First-principles data

crystal	symmetry	method	result
Na1 O3 Ra1 Tl1	C2/c	r2SCAN meta-GGA	heat of formation -1.68 eV per atom
Mg2 Ni1 O6 Sb1	P2_1/m	r2SCAN+U	B/G 2.11; longitudinal sound velocity vL 7.06 km s⁻¹; shear wave velocity 3.81 km s⁻¹; average sound velocity 4.25 km s⁻¹; θ_Debye 585 K; minimum lattice thermal conductivity κ_min 1.7 W/(m·K)